DFT results

Formula, Space group, Functional, Magnetic moment per atom [μB/atom]
MnFe2CuN, P4/mmm, r2SCAN, 1.77
GdGa, "Cmcm, orthorhombic", r2SCAN, 3.83
Mn2RuIr, "P4/mmm, tetragonal", r2SCAN, 0.00
Sc6RuAs2, P-62m, r2SCAN, 0.09
Cs3CePu2Se6, "C2/m, monoclinic", r²SCAN+rVV10, 0.92
Ni3OF5, "P2/m, monoclinic", r²SCAN+U, 0.33
LaPuH5, "Cc, monoclinic", r2SCAN, 0.00
Y2CuP, Amm2, r2SCAN, 0.23
Cs2RbIrO4, "I-4m2, tetragonal", r2SCAN, 0.00
CdNpVO6, C2/c, r2SCAN, 0.00
Ti2(SO4)3, P-1, r²SCAN+U, 0.12
TlPuO3(SeO3), "P1, triclinic", r²SCAN+U, 0.00
NaAm5Se8, "I-4, tetragonal", r²SCAN+rVV10, 2.14
Ca4YbO(BO3)3, "Cm, monoclinic", r2SCAN, 0.06
Na4BaCu3F12, "Im-3, cubic", r²SCAN+U, 0.15
Rb3BiNp2O9, "P-3m1, trigonal", r²SCAN+U, 0.00
Hf3TiFe8, "R3m, rhombohedral", r2SCAN, 1.21
Pd(BF4)F, "P4/n, tetragonal", r2SCAN, 0.00
Ba2CePaS6, "P21/c, monoclinic", r²SCAN+rVV10, 0.10
HfV2F8, "C2/m, monoclinic", r²SCAN+U, 0.00
CoZn3, "I4/mmm, tetragonal", r2SCAN, 0.00
LaCrUO6, "P-31c, trigonal", r²SCAN+U, 0.00
Ti2Ni5Rh, "Pbam, orthorhombic", r2SCAN, 0.07
CsMgTiI6, "C2, monoclinic", r²SCAN+U+rVV10, 0.11